With SevenNet-0 (machine-learned potential), we obtain for ordered Ge0.25Si0.75 (space group R-3m) an atomic volume of 21.1 Å³ per atom.